First-principles data

Task: estimate the r2SCAN with a full core hole result for the O atom (of those within 4 Å) whose 1s level changes most at an O vacancy (charge +2) in a-In–Ga–Zn–O with cation ratio In:Ga:Zn = 1:4:1 (remark: such values missed their lab check; a learned potential made the glass; most sites include a lasting rearrangement of the glass).
Answer: change in centroid energy of an atom's O K-edge absorption on introducing the defect, average of 34 sites -0.09 eV, O K-edge XANES centroid shift vs. the same atom without the defect (min of 34 sites) -0.67 eV, defect-induced shift of the O K-edge XAS centroid for the same atom (highest of 34 sites) 0.98 eV, variability (1 SD) of the shift in the intensity-weighted mean energy of the O K-edge absorption across 34 sites 0.29 eV, O K-edge absorption centroid shift relative to the same atom without the defect, averaged over the 4 sites coordinated by 2 Ga and 1 Zn -0.13 eV and per-atom defect-induced shift of the O K-edge centroid, averaged over the 11 O sites coordinated by 3 Ga -0.13 eV

Q: What does r2SCAN+rVV10 give for the band of the symmetric N-C stretch of CH3 bonded to N (3 modes per cell) at the reacting site after the step Ge-H* + Hf(NMe2)4 → Ge-Hf(NMe2)3* + HNMe2 on Ge(111):H with one H on every atop site (cell area 1.2 nm²) (remark: the product may have lower forms)?
A: The mean bond distance of the stretching bonds is 1.452 Å, the Cartesian interatomic force constant along the bond is 19.9 eV/Å² and the proportion of the band due to the named motion is 77 %.

Q: What does HSE06 give for the complex formed by a Fe atom occupying a Ga lattice site and an In atom occupying a Ga lattice site in wurtzite gallium nitride in P6<sub>3</sub>mc (total magnetization (μB): 4 for q = +1, 5 for q = 0)?
A: The (0/+1) defect level above the top of the valence band is 0.04 eV and the (0/+1) defect level below the bottom of the conduction band is 3.17 eV.

Task: estimate the LC-ωPBE-D3(BJ)/SMD//B3LYP-D4 result for Ge–Si bond cleavage in GeH(OH)<sub>2</sub>-SiH<sub>3</sub> (SiGe cluster model) by HF<sub>2</sub>⁻ and NH<sub>4</sub>⁺ in aqueous solution (associative route in 1 M pre-associated etchant with 3 extra explicit solvent waters) (remark: this method missed its lab check).
Answer: G<sub>rel</sub> of the reactant complex (RC) at 25 °C, with the infinitely separated reactants set to zero 18.1 kJ mol⁻¹, relative Gibbs energy of intermediate 1 (adduct, 25 °C, separated reactants = 0) 36.8 kJ mol⁻¹, Gibbs energy at 25 °C of the second transition state, where the germanium–silicon bond breaks, referenced to infinitely separated reactants 168.1 kJ mol⁻¹, ΔG of the second intermediate vs. separated reactants (bond broken, new group bound to the center, 25 °C) 153.6 kJ mol⁻¹, Gibbs free energy of TS3 (2 H transfers) relative to the separated reactants at 25 °C 152.8 kJ mol⁻¹ and Gibbs free energy of the product complex relative to the separated reactants at 25 °C -18.2 kJ mol⁻¹

Q: What does HSE06 ΔSCF on r2SCAN+rVV10 geometries give for a surface O atom (bonded to H and Si, and to Ga of the adsorbate; level with the adsorbate-free surface's top heavy atom) beside the adsorbed product of the step O-GaEt2* → O-Ga(CH2CH2)* + C2H6 (earlier: GaEt3 binds at O-H and loses Et as C2H6) on OH-terminated α-cristobalite SiO<sub>2</sub>(101) bearing 4.9 single Si–OH groups per square nanometer (surface coverage 0.61 nm⁻²) (remark: its lab check passed, but had no case like this; the product may have lower forms)?
A: The O 1s BE (vs. E<sub>vac</sub> of the adsorbate-free surface, one-point calibration to experiment) is 539.70 eV and the ΔBE(O 1s) vs. the substrate peak is 1.75 eV.

Task: estimate the RPBE//r2SCAN+rVV10 result for the etch step CH3Cl(g) → CH3 (on 3 Ti) + Cl (on 3 Ti) (CH3Cl breaking its C-Cl bond) on clean Ti(0001) (1.19 nm² surface cell) (remark: not checked against measurements; its electronic state is in doubt; r2SCAN+rVV10's magnetism here may be an artefact; the saddle may be that of another motion).
Answer: activation barrier relative to the adsorbed state 0.02 eV, E<sub>TS</sub> relative to the separated reactants -0.06 eV and barrier height for the reverse reaction 3.23 eV

Task: estimate the RPBE//rev-vdW-DF2 result for HCOOH* → HCOO* + H* on Ir(211) with 1.6 hfac ligands per nm² preadsorbed (1.82 nm² cell, hfac: hexafluoroacetylacetonate) (remark: any barrier to entering the layer is left out).
Answer: transition-state energy relative to the gas-phase reactant -0.32 eV

Task: estimate the RPBE ΔSCF on r2SCAN+rVV10 geometries result for a Si atom (in SiH3; bonded to 3 H, and to Al of the surface) of the adsorbed product of the step SiH3(NiPr2) → SiH3* + NiPr2* on clean Al(111) (surface coverage 0.91 nm⁻²) (remark: not checked against measurements; the product may have lower forms).
Answer: vacuum-referenced Si 2p3/2 BE shift (adsorbate-free substrate's work function added) from the gas-phase SiH<sub>3</sub>(NiPr<sub>2</sub>) value for Si with bonds to 3 H and N -2.94 eV

Q: What does ωB97M-V//ωB97X-D3(BJ) give for the reaction of Al(CH<sub>3</sub>O)(CH<sub>3</sub>)Cl with CH<sub>3</sub>OH to form Al(CH<sub>3</sub>O)<sub>2</sub>Cl and CH<sub>4</sub> in the gas phase (remark: this method missed its lab check on activation energies)?
A: The activation enthalpy at 298 K relative to the separated reactants on the singlet surface is -12.7 kJ mol⁻¹.

Task: estimate the r²SCAN result for a Zn atom occupying a C lattice site in MoC (molybdenum monocarbide) in P-6m2 (element-rich limits at μ<sub>i</sub> = μ<sub>i</sub>(pure element) or where a vacancy formation energy reaches zero, other compounds neglected) (remark: not checked against measurements).
Answer: Zn impurity formation energy in the Mo-rich limit, referenced to bulk Zn 5.38 eV and Zn impurity formation energy in the C-rich limit, referenced to bulk Zn 5.81 eV

Task: estimate the LAK on r2SCAN geometries result for a Zn atom (bonded to 4 O; 2.46 Å from the defect) at interstitial H (charge +1; as a hydroxyl; nearest metals Zn at 2.5 Å, Ga at 2.5 Å, Ga at 2.5 Å, Ga at 2.6 Å and Zn at 2.8 Å) in amorphous ternary oxide containing gallium and zinc in a mole ratio of 1 to 1 (remark: such values missed their lab check; a learned potential made the glass; includes a lasting rearrangement of the glass).
Answer: electric quadrupole interaction constant C_Q(⁶⁷Zn) 20.3 MHz

Task: estimate the RPBE on rev-vdW-DF2 geometries result for one Re atom on free-standing monolayer 1H-NbS2 with one S vacancy in the upper face (remark: not checked against measurements).
Answer: through-plane migration barrier across the sheet from the deepest site 1.73 eV

Q: What does HSE06 give for a Sc atom occupying an Al lattice site in α-alumina (charge +1, spin 1/2, about C1 symmetry, nucleus: Al with 6 O at 1.84 to 1.97 Å, 1.92 Å from the atom with the most spin) (remark: the isotropic part lacks core polarization)?
A: The aluminum-27 A-tensor principal value closest to zero is -12.2 MHz, the intermediate-magnitude principal component of A(²⁷Al) is -14.9 MHz and the largest-magnitude principal component of A(²⁷Al) is -15.0 MHz.

Q: What does PBEsol give for randomly distributed Ge_Cu substitutional defects in Cu (copper) in Fm-3m (c = 12.0/100 per lattice site)?
A: The RMS atomic displacement from lattice sites is 0.07 Å and the maximum principal strain relative to the perfect crystal at equal volume, in any cell, ±2 percentage points is 0.4 %.

Q: What does r2SCAN+rVV10 give for the band of the in-plane vibration of H bonded to three Ru (mixed with the up-and-down vibration of H bonded to three Ru; the higher in wavenumber of 2 such; one mode per cell) at the reacting site after the step BH3 → BH2* + H* on clean Ru(0001) (cell area 1.0 nm²) (remark: not checked against measurements; the product may have lower forms)?
A: The out-of-plane IR intensity per cell is 0.1 km/mol.

Task: estimate the PBEsol on HSE06 geometries result for the complex formed by a Ta atom occupying a Sn lattice site and a vacant Sn site in cassiterite (tin dioxide) (charge -2, spin 1/2, about C1 symmetry, nucleus: O with 2 Sn at 2.07 to 2.10 Å, with the most spin).
Answer: isotropic part of the ¹⁷O hyperfine tensor -23.0 MHz, ¹⁷O anisotropic HFCC A<sub>aniso</sub> (A∥ = A<sub>iso</sub> + 2A_aniso) -96.1 MHz, quadrupolar coupling constant χ of oxygen-17 -8.53 MHz and spin density integrated over the atom's Voronoi cell 0.666 electrons

Task: estimate the optB86b-vdW result for a bilayer of HfSSe (S-Hf-Se from the bottom) on SnS2 midway between AbC AcB and AbC BaC stacking (sites lettered from the bottom, anions in capitals, strained to a common lattice) (remark: not checked against measurements).
Answer: out-of-plane potential difference (top minus bottom, in vacuum) 11.7 mV

Task: estimate the HSE06 result for Sb on Se's site in MgZn3Se4 in P-43m (an ordered alloy, with the pure elements as reservoirs) (remark: not checked against measurements).
Answer: defect formation energy ΔH<sub>D</sub>,q (q = -1, E<sub>F</sub> = E<sub>V</sub>) 4.38 eV

Task: estimate the r²SCAN result for the complex formed by a C atom occupying an O lattice site and a Ga atom occupying a Zr lattice site in monoclinic zirconia (charge +1, at a 3-fold site of O, C1 symmetry, atom: the defect's C, with 2 O, 1 Ga and 1 Zr as neighbours) (remark: the structure may be metastable in r2SCAN).
Answer: Einstein frequency along the stiffest axis (all other atoms fixed) 902 cm⁻¹, ν̃_E (intermediate-stiffness axis, all other atoms fixed) 719 cm⁻¹ and single-atom vibrational frequency in the softest direction with all other atoms frozen 571 cm⁻¹

Task: estimate the HISS result for an As atom occupying a N lattice site in wurtzite aluminum nitride in P6<sub>3</sub>mc (total magnetization (μB): 1 for q = +1, 0 for q = 0) (remark: such barriers missed their lab check, and real ones can be far lower).
Answer: Marcus-theory energy barrier to hole capture, initial charge 0 0.15 eV

Q: What does HSE06 on r2SCAN+rVV10 geometries give for layered hexagonal (held flat) GaN with Mg on 8.33% of the cation sites and Hf on 8.33% of the cation sites (clamped to the wurtzite phase's (0001) plane at 0% biaxial strain, one quasi-random Ga40Mg4Hf4N48 cell) (remark: not checked against measurements)?
A: The ΔE relative to the wurtzite film is 443.1 meV per formula unit.

Task: estimate the RPBE//rev-vdW-DF2 result for an adlayer of cod on Al/Cu-terminated η2-CuAl(001) (axes b < c < a) (1.23 nm² cell, cod: 1,5-cyclooctadiene) (remark: not checked against measurements; a forced packing, past saturation).
Answer: mean adsorption energy per adsorbate at 4.1 per nm² (negative values mean binding) 1.77 eV

Task: estimate the LDA on r2SCAN+rVV10 geometries result for a Pca2_1 ZrO<sub>2</sub> (001) slab in vacuum (6 cation layers) (c-axis polarization, 1×2 cell (53 Å²) containing 1 O vacancy and 2 Ga in place of Zr, the dopants in the outermost cation plane on the P− side, with 2 OH⁻ adsorbed on P+ and 2 H⁺ on P−) (remark: the same calculation in r2SCAN+rVV10 missed its lab check; the doped film is only metastable with the dopants in the middle; includes a rearrangement of a face with the dopants in the middle).
Answer: segregation energy of Ga from the film's middle, negative if favorable -0.915 eV per Ga

Q: What does ωB97X-D3(BJ) give for the reactant complex of the gas-phase abstraction Ti(N(CH3)2)2Cl2 + O → Ti(CH3NCH2)(N(CH3)2)Cl2 + OH (triplet state)?
A: The entropy change from the isolated reactants at 298 K and 1 bar is -104.6 J/(mol K), the Ti–O distance for the extra bond between the two reactants is 1.60 Å, the bond order (Mayer) of the additional Ti···O bonding interaction between the reactants is 2.22, the net charge of the first reactant fragment from Hirshfeld population analysis is 0.40 e and the summed atomic spin populations Σρ_spin of the reactant 1 fragment is 1.99.